{"formula": "an adlayer of AlF on Al/Co-terminated CoAl(110)", "case": "0.91 nm² cell", "xc": "RPBE//rev-vdW-DF2", "remark": "not checked against measurements", "average chemisorption or physisorption energy per adsorbate at 1.1 per nm², negative if bound [eV]": -2.55, "average chemisorption or physisorption energy per adsorbate at 6.6 per nm², negative if bound [eV]": -2.51, "average chemisorption or physisorption energy per adsorbate at 8.8 per nm², negative if bound [eV]": -2.51, "average chemisorption or physisorption energy per adsorbate at 9.9 per nm², negative if bound [eV]": -2.41, "average chemisorption or physisorption energy per adsorbate at 11.0 per nm², negative if bound [eV]": -2.27, "average chemisorption or physisorption energy per adsorbate at 12.1 per nm², negative if bound [eV]": -2.09}
{"formula": "molecularly adsorbed 1,3-cyclohexadiene on Rh (211)", "case": "1.78 nm² cell, chd: 1,3-cyclohexadiene", "xc": "rev-vdW-DF2", "remark": "not checked against measurements; lies above a mixture of thinner and denser layers in rev-vdW-DF2", "average chemisorption or physisorption energy per adsorbate at 2.8 per nm², negative if bound [eV]": -2.22}
{"formula": "adsorbed layer of CO on Si-terminated CoSi2(111)", "case": "1.12 nm² of surface per periodic cell", "xc": "RPBE//rev-vdW-DF2", "remark": "not checked against measurements", "average chemisorption or physisorption energy per adsorbate at 12.6 per nm², negative if bound [eV]": -0.14}
{"formula": "an adlayer of NH3 on Ni(111)", "case": "0.85 nm² cell", "xc": "r2SCAN+rVV10//rev-vdW-DF2", "remark": "not checked against measurements; at best metastable in rev-vdW-DF2", "average chemisorption or physisorption energy per adsorbate at 7.1 per nm², negative if bound [eV]": -0.56}
{"formula": "an adlayer of C6H6 on N/Ti-terminated TiN(100)", "case": "1.34 nm² cell", "xc": "optB88-vdW//rev-vdW-DF2", "remark": "not checked against measurements", "average chemisorption or physisorption energy per adsorbate at 0.7 per nm², negative if bound [eV]": -0.79, "average chemisorption or physisorption energy per adsorbate at 1.5 per nm², negative if bound [eV]": -0.81, "average chemisorption or physisorption energy per adsorbate at 2.2 per nm², negative if bound [eV]": -0.83, "average chemisorption or physisorption energy per adsorbate at 3.0 per nm², negative if bound [eV]": -0.79, "average chemisorption or physisorption energy per adsorbate at 4.5 per nm², negative if bound [eV]": -0.66}
{"formula": "adsorbed layer of C2H4 on Si-terminated MnP-type RhSi(011), indexed with b < a < c", "case": "1.58 nm² of surface per periodic cell", "xc": "rev-vdW-DF2", "remark": "not checked against measurements; a forced packing, past saturation; lies above a mixture of thinner and denser layers in rev-vdW-DF2", "average chemisorption or physisorption energy per adsorbate at 5.7 per nm², negative if bound [eV]": -0.81}
{"formula": "surface-bound PF3 on the (110) facet of molybdenum", "case": "1.12 nm² of surface per periodic cell", "xc": "r2SCAN+rVV10//rev-vdW-DF2", "remark": "at best metastable in rev-vdW-DF2; a forced packing, past saturation", "average chemisorption or physisorption energy per adsorbate at 7.1 per nm², negative if bound [eV]": -1.24}
{"formula": "surface-bound CH3 on the (110) facet of tungsten", "case": "1.14 nm² of surface per periodic cell", "xc": "rev-vdW-DF2", "average chemisorption or physisorption energy per adsorbate at 12.3 per nm², negative if bound [eV]": -1.72}
{"formula": "adsorbed layer of CO on Al-terminated Al3Ti(110)", "case": "1.4 nm² of surface per periodic cell", "xc": "optB88-vdW//rev-vdW-DF2", "remark": "not checked against measurements; the surface itself rearranges", "average chemisorption or physisorption energy per adsorbate at 6.4 per nm², negative if bound [eV]": -1.06, "average chemisorption or physisorption energy per adsorbate at 8.6 per nm², negative if bound [eV]": -1.00}
{"formula": "an adlayer of C6H6 on Si-terminated Mo3Si(110)", "case": "1.35 nm² cell", "xc": "rev-vdW-DF2", "remark": "not checked against measurements", "average chemisorption or physisorption energy per adsorbate at 0.7 per nm², negative if bound [eV]": -0.53, "average chemisorption or physisorption energy per adsorbate at 1.5 per nm², negative if bound [eV]": -0.53, "average chemisorption or physisorption energy per adsorbate at 2.2 per nm², negative if bound [eV]": -0.55, "average chemisorption or physisorption energy per adsorbate at 3.0 per nm², negative if bound [eV]": -0.55}
{"formula": "an adlayer of NH3 on Al-terminated RuAl(100)", "case": "1.07 nm² cell", "xc": "optB88-vdW//rev-vdW-DF2", "remark": "not checked against measurements; the program warned about an electronic state", "average chemisorption or physisorption energy per adsorbate at 5.6 per nm², negative if bound [eV]": -0.77, "average chemisorption or physisorption energy per adsorbate at 7.4 per nm², negative if bound [eV]": -0.65}
{"formula": "overlayer of CO on Si-terminated C54-phase TiSi2(111)", "case": "1.36 nm² of surface per periodic cell", "xc": "r2SCAN+rVV10//rev-vdW-DF2", "remark": "not checked against measurements; the surface itself rearranges", "average chemisorption or physisorption energy per adsorbate at 8.8 per nm², negative if bound [eV]": -0.84, "average chemisorption or physisorption energy per adsorbate at 11.0 per nm², negative if bound [eV]": -0.75, "average chemisorption or physisorption energy per adsorbate at 13.2 per nm², negative if bound [eV]": -0.66}
{"formula": "adsorbed layer of PF3 on Si-terminated NiSi2(111)", "case": "1.15 nm² of surface per periodic cell", "xc": "optB88-vdW//rev-vdW-DF2", "remark": "not checked against measurements; at best metastable in rev-vdW-DF2", "average chemisorption or physisorption energy per adsorbate at 0.9 per nm², negative if bound [eV]": -0.03}
{"formula": "C2H4 adlayer on the Si-terminated IrSi(011) surface (axes b < a < c)", "case": "1.57 nm² of surface per periodic cell", "xc": "rev-vdW-DF2", "remark": "not checked against measurements; at best metastable in rev-vdW-DF2; a forced packing, past saturation", "average chemisorption or physisorption energy per adsorbate at 7.0 per nm², negative if bound [eV]": -0.68}
{"formula": "an adlayer of CO on Ni/Si-terminated NiSi(010) (axes b < a < c)", "case": "1.16 nm² cell", "xc": "rev-vdW-DF2", "remark": "not checked against measurements", "average chemisorption or physisorption energy per adsorbate at 0.9 per nm², negative if bound [eV]": -1.24, "average chemisorption or physisorption energy per adsorbate at 3.5 per nm², negative if bound [eV]": -1.25, "average chemisorption or physisorption energy per adsorbate at 5.2 per nm², negative if bound [eV]": -1.20, "average chemisorption or physisorption energy per adsorbate at 6.9 per nm², negative if bound [eV]": -1.20, "average chemisorption or physisorption energy per adsorbate at 8.7 per nm², negative if bound [eV]": -1.17, "average chemisorption or physisorption energy per adsorbate at 10.4 per nm², negative if bound [eV]": -1.06}
{"formula": "NH3 adsorbed on Si/Ti-terminated Ti5Si3(0001)", "case": "1.44 nm² of surface per periodic cell", "xc": "r2SCAN+rVV10//rev-vdW-DF2", "remark": "not checked against measurements; run without spin, with rev-vdW-DF2's change with spin added; the program warned about an electronic state", "average chemisorption or physisorption energy per adsorbate at 0.7 per nm², negative if bound [eV]": -1.37, "average chemisorption or physisorption energy per adsorbate at 2.8 per nm², negative if bound [eV]": -1.20, "average chemisorption or physisorption energy per adsorbate at 4.2 per nm², negative if bound [eV]": -1.10, "average chemisorption or physisorption energy per adsorbate at 5.6 per nm², negative if bound [eV]": -0.99}
{"formula": "an adlayer of AlCl on Ru(0001)", "case": "1.02 nm² cell", "xc": "optB88-vdW//rev-vdW-DF2", "remark": "not checked against measurements; at best metastable in rev-vdW-DF2; a forced packing, past saturation", "average chemisorption or physisorption energy per adsorbate at 13.8 per nm², negative if bound [eV]": -1.92}
{"formula": "Si-terminated hexagonal MoSi2(10-11) with an adsorbed layer of NO", "case": "1.07 nm² of surface per periodic cell", "xc": "optB88-vdW//rev-vdW-DF2", "remark": "not checked against measurements; the surface itself rearranges; at best metastable in rev-vdW-DF2; a structure isn't fully relaxed", "average chemisorption or physisorption energy per adsorbate at 10.3 per nm², negative if bound [eV]": -1.76}
{"formula": "an adlayer of CO on Hf/N-terminated HfN(100)", "case": "1.03 nm² cell", "xc": "rev-vdW-DF2", "remark": "not checked against measurements", "average chemisorption or physisorption energy per adsorbate at 11.7 per nm², negative if bound [eV]": -0.95, "average chemisorption or physisorption energy per adsorbate at 13.6 per nm², negative if bound [eV]": -0.80, "average chemisorption or physisorption energy per adsorbate at 14.6 per nm², negative if bound [eV]": -0.73}
{"formula": "surface-bound CH3 on the (111) facet of copper", "case": "0.9 nm² of surface per periodic cell", "xc": "RPBE//rev-vdW-DF2", "average chemisorption or physisorption energy per adsorbate at 8.9 per nm², negative if bound [eV]": -0.85, "average chemisorption or physisorption energy per adsorbate at 10.0 per nm², negative if bound [eV]": -0.74}
{"formula": "C2H4 adsorbed on Al/Rh-terminated RhAl(110)", "case": "1.01 nm² of surface per periodic cell", "xc": "r2SCAN+rVV10//rev-vdW-DF2", "remark": "not checked against measurements", "average chemisorption or physisorption energy per adsorbate at 1.0 per nm², negative if bound [eV]": -1.27, "average chemisorption or physisorption energy per adsorbate at 2.0 per nm², negative if bound [eV]": -1.29, "average chemisorption or physisorption energy per adsorbate at 3.0 per nm², negative if bound [eV]": -1.20, "average chemisorption or physisorption energy per adsorbate at 4.0 per nm², negative if bound [eV]": -1.14, "average chemisorption or physisorption energy per adsorbate at 4.9 per nm², negative if bound [eV]": -1.04, "average chemisorption or physisorption energy per adsorbate at 5.9 per nm², negative if bound [eV]": -1.00}
{"formula": "adsorbed layer of CH3 on Si-terminated NbSi2(10-12)", "case": "1.53 nm² of surface per periodic cell", "xc": "r2SCAN+rVV10//rev-vdW-DF2", "remark": "not checked against measurements; the surface itself rearranges", "average chemisorption or physisorption energy per adsorbate at 6.5 per nm², negative if bound [eV]": -2.34, "average chemisorption or physisorption energy per adsorbate at 7.8 per nm², negative if bound [eV]": -2.18, "average chemisorption or physisorption energy per adsorbate at 9.1 per nm², negative if bound [eV]": -2.03}
{"formula": "surface-bound AlCl on the (111) facet of platinum", "case": "1.29 nm² of surface per periodic cell", "xc": "RPBE//rev-vdW-DF2", "remark": "not checked against measurements", "average chemisorption or physisorption energy per adsorbate at 12.4 per nm², negative if bound [eV]": -1.90}
{"formula": "an adlayer of NO on Sc/Si-terminated ScSi(010) (axes c < a < b)", "case": "1.16 nm² cell", "xc": "r2SCAN+rVV10//rev-vdW-DF2", "remark": "not checked against measurements; the surface itself rearranges; the program warned about an electronic state", "average chemisorption or physisorption energy per adsorbate at 3.4 per nm², negative if bound [eV]": -3.48}
{"formula": "molecularly adsorbed 1,3-cyclohexadiene on Ir (111)", "case": "1.03 nm² cell, chd: 1,3-cyclohexadiene", "xc": "r2SCAN+rVV10//rev-vdW-DF2", "remark": "not checked against measurements; at best metastable in rev-vdW-DF2; a forced packing, past saturation", "average chemisorption or physisorption energy per adsorbate at 3.9 per nm², negative if bound [eV]": -1.62}
{"formula": "an adlayer of CO on Al/Sc-terminated Al3Sc(111)", "case": "1.16 nm² cell", "xc": "RPBE//rev-vdW-DF2", "remark": "not checked against measurements; the surface itself rearranges; at best metastable in rev-vdW-DF2; lies above a mixture of thinner and denser layers in rev-vdW-DF2", "average chemisorption or physisorption energy per adsorbate at 11.2 per nm², negative if bound [eV]": -0.26}
{"formula": "adsorbed layer of AlCl on Al-terminated Al3Ta(110)", "case": "1.4 nm² of surface per periodic cell", "xc": "RPBE//rev-vdW-DF2", "remark": "not checked against measurements; lies above a mixture of thinner and denser layers in rev-vdW-DF2", "average chemisorption or physisorption energy per adsorbate at 2.9 per nm², negative if bound [eV]": -1.46}
{"formula": "AlF adsorbed on Al/Ni-terminated NiAl(110)", "case": "0.94 nm² of surface per periodic cell", "xc": "rev-vdW-DF2", "remark": "not checked against measurements; the surface itself rearranges", "average chemisorption or physisorption energy per adsorbate at 12.8 per nm², negative if bound [eV]": -2.16}
{"formula": "NO-covered Al-terminated γ-TiAl(110)", "case": "1.37 nm² of surface per periodic cell", "xc": "rev-vdW-DF2", "remark": "not checked against measurements", "average chemisorption or physisorption energy per adsorbate at 0.7 per nm², negative if bound [eV]": -3.87, "average chemisorption or physisorption energy per adsorbate at 2.9 per nm², negative if bound [eV]": -3.64}
{"formula": "AlF adsorbed on Al/Ir-terminated IrAl(110)", "case": "1.02 nm² of surface per periodic cell", "xc": "optB88-vdW//rev-vdW-DF2", "remark": "not checked against measurements", "average chemisorption or physisorption energy per adsorbate at 11.7 per nm², negative if bound [eV]": -2.53}
{"formula": "CH3 adlayer on the Si-terminated HfSi(210) surface (b < c < a)", "case": "1.07 nm² of surface per periodic cell", "xc": "optB88-vdW//rev-vdW-DF2", "remark": "not checked against measurements", "average chemisorption or physisorption energy per adsorbate at 10.3 per nm², negative if bound [eV]": -1.64, "average chemisorption or physisorption energy per adsorbate at 11.2 per nm², negative if bound [eV]": -1.57}
{"formula": "an adlayer of NH3 on Si-terminated Mo5Si3(110)", "case": "1.01 nm² cell", "xc": "optB88-vdW//rev-vdW-DF2", "remark": "not checked against measurements; a forced packing, past saturation", "average chemisorption or physisorption energy per adsorbate at 6.0 per nm², negative if bound [eV]": -0.33}